Computed values

Compound & Symmetry & Functional & Remark & Result \\
\hline
TiV2W & Fm-3m & DFT-r2SCAN & - & highest magnetic moment on any atom 1.05 μB; μ$_{0M}$ 0.54 T; absolute DOS spin polarization at E$_{F}$ 42 %; magnetic energy difference ΔE = E$_{other}$ − E$_{FM}$ (lowest-energy other order) 23 meV per magnetic atom \\
Ni$_{2}$PtGa & P4/mmm & DFT-r2SCAN & - & highest magnetic moment on any atom 0.51 μB; μ$_{0M}$ 0.22 T; absolute DOS spin polarization at E$_{F}$ 55 %; magnetic energy difference ΔE = E$_{other}$ − E$_{FM}$ (lowest-energy other order) 37 meV per magnetic atom \\
KMoO$_{3}$ & Cmmm & DFT-r2SCAN & the magnetic order is undecided & highest magnetic moment on any atom 0.36 μB; μ$_{0M}$ 0.00 T; absolute DOS spin polarization at E$_{F}$ 0.00 %; magnetic energy difference ΔE = E$_{other}$ − E$_{FM}$ (lowest-energy other order) -2 meV per magnetic atom \\
HfFe$_{6}$Si$_{4}$P$_{2}$ & Immm & DFT-r2SCAN & - & highest magnetic moment on any atom 1.97 μB; μ$_{0M}$ 0.00 T; absolute DOS spin polarization at E$_{F}$ 0.00 %; magnetic energy difference ΔE = E$_{other}$ − E$_{FM}$ (lowest-energy other order) -18.7 meV per magnetic atom \\
Ge$_{3}$Mo$_{4}$N$_{3}$ & P6$_{3}$/mcm & DFT-r2SCAN & the magnetic order is undecided & highest magnetic moment on any atom 0.19 μB; μ$_{0M}$ 0.00 T; absolute DOS spin polarization at E$_{F}$ 0.00 %; magnetic energy difference ΔE = E$_{other}$ − E$_{FM}$ (lowest-energy other order) -1.1 meV per magnetic atom \\
Mg$_{4}$NiO$_{5}$ & P2/m & r²SCAN+U & - & highest magnetic moment on any atom 1.68 μB; μ$_{0M}$ 0.00 T; magnetic energy difference ΔE = E$_{other}$ − E$_{FM}$ (lowest-energy other order) -50 meV per magnetic atom \\
MnRh$_{2}$B & Pnma & DFT-r2SCAN & - & highest magnetic moment on any atom 3.63 μB; μ$_{0M}$ 0.00 T; absolute DOS spin polarization at E$_{F}$ 0.00 %; magnetic energy difference ΔE = E$_{other}$ − E$_{FM}$ (lowest-energy other order) -73.9 meV per magnetic atom \\
Ti$_{3}$N$_{4}$ & Pm$\bar{3}$m & DFT-r2SCAN & - & highest magnetic moment on any atom 0.29 μB; μ$_{0M}$ 0.12 T; absolute DOS spin polarization at E$_{F}$ 58 %; magnetic energy difference ΔE = E$_{other}$ − E$_{FM}$ (lowest-energy other order) 15 meV per magnetic atom \\
Ba4CuNiTi2O12 & C2/m & DFT-r2SCAN & - & highest magnetic moment on any atom 0.41 μB; μ$_{0M}$ 0.00 T; magnetic energy difference ΔE = E$_{other}$ − E$_{FM}$ (lowest-energy other order) -1 meV per magnetic atom \\
CeBiOS2 & P4/nmm & r²SCAN+rVV10 & the magnetic order is undecided & highest magnetic moment on any atom 0.75 μB; μ$_{0M}$ 0.09 T; absolute DOS spin polarization at E$_{F}$ 79 %; magnetic energy difference ΔE = E$_{other}$ − E$_{FM}$ (lowest-energy other order) 2 meV per magnetic atom \\
Ba7Cu8PtSi16O48 & P1 & DFT-HSE06 & the magnetic order is undecided & highest magnetic moment on any atom 0.76 μB; magnetic energy difference ΔE = E$_{other}$ − E$_{FM}$ (lowest-energy other order) -5 meV per magnetic atom \\
Cu$_{2}$VI$_{5}$ & Cm & DFT-r2SCAN & the magnetic order is undecided & highest magnetic moment on any atom 2.66 μB; μ$_{0M}$ 0.12 T; absolute DOS spin polarization at E$_{F}$ 28 %; magnetic energy difference ΔE = E$_{other}$ − E$_{FM}$ (lowest-energy other order) 1 meV per magnetic atom \\
PrFeGe$_{2}$O$_{7}$ & P2$_{1}$/c & r²SCAN+U & 4f moments left out & highest magnetic moment on any atom 3.91 μB; μ$_{0M}$ 0.00 T; magnetic energy difference ΔE = E$_{other}$ − E$_{FM}$ (lowest-energy other order) -5 meV per magnetic atom \\
CoAsO4 & P3121 & r²SCAN+U & - & highest magnetic moment on any atom 2.90 μB; μ$_{0M}$ 0.00 T; magnetic energy difference ΔE = E$_{other}$ − E$_{FM}$ (lowest-energy other order) -5 meV per magnetic atom \\
Mg$_{20}$Zr$_{9}$WO$_{40}$ & C2/m & DFT-r2SCAN & the magnetic order is undecided & highest magnetic moment on any atom 0.90 μB; μ$_{0M}$ 0.03 T \\
Co$_{2}$VSi & Fm$\bar{3}$m & DFT-r2SCAN & - & highest magnetic moment on any atom 1.20 μB; μ$_{0M}$ 0.78 T; absolute DOS spin polarization at E$_{F}$ 100 %; magnetic energy difference ΔE = E$_{other}$ − E$_{FM}$ (lowest-energy other order) 99 meV per magnetic atom \\
CuMn$_{6}$O$_{13}$ & P$\bar{1}$ & r²SCAN+U & - & highest magnetic moment on any atom 2.70 μB; μ$_{0M}$ 0.93 T; magnetic energy difference ΔE = E$_{other}$ − E$_{FM}$ (lowest-energy other order) 5 meV per magnetic atom \\
Ni$_{9}$Al$_{2}$O$_{12}$ & C2/m & r²SCAN+U & - & highest magnetic moment on any atom 1.65 μB; μ$_{0M}$ 0.00 T; magnetic energy difference ΔE = E$_{other}$ − E$_{FM}$ (lowest-energy other order) -78 meV per magnetic atom \\
Sc$_{2}$MnAl$_{3}$ & R$\bar{3}$m & DFT-r2SCAN & the magnetic order is undecided & highest magnetic moment on any atom 3.41 μB; μ$_{0M}$ 0.00 T; absolute DOS spin polarization at E$_{F}$ 0.00 %; magnetic energy difference ΔE = E$_{other}$ − E$_{FM}$ (lowest-energy other order) -3 meV per magnetic atom \\
Co$_{2}$Ni$_{2}$Cu & I4/mmm & DFT-r2SCAN & - & highest magnetic moment on any atom 1.99 μB; μ$_{0M}$ 1.06 T; absolute DOS spin polarization at E$_{F}$ 58 %; magnetic energy difference ΔE = E$_{other}$ − E$_{FM}$ (lowest-energy other order) 6 meV per magnetic atom \\
Sr3AcAl8 & Pmma & DFT-r2SCAN & the magnetic order is undecided & highest magnetic moment on any atom 0.14 μB; μ$_{0M}$ 0.03 T; absolute DOS spin polarization at E$_{F}$ 14 % \\
W2Mn4Si5 & Ibam & DFT-r2SCAN & - & highest magnetic moment on any atom 2.46 μB; μ$_{0M}$ 0.00 T; absolute DOS spin polarization at E$_{F}$ 0.00 %; magnetic energy difference ΔE = E$_{other}$ − E$_{FM}$ (lowest-energy other order) -21 meV per magnetic atom \\
Nd$_{3}$AcCu$_{4}$O$_{12}$ & Im$\bar{3}$ & DFT-r2SCAN & 4f moments left out & highest magnetic moment on any atom 0.70 μB; μ$_{0M}$ 0.00 T; magnetic energy difference ΔE = E$_{other}$ − E$_{FM}$ (lowest-energy other order) -80 meV per magnetic atom \\
Na$_{3}$Ni$_{2}$O$_{6}$ & C2/m & DFT-r2SCAN & the magnetic order is undecided & highest magnetic moment on any atom 0.13 μB; μ$_{0M}$ 0.10 T; absolute DOS spin polarization at E$_{F}$ 100 % \\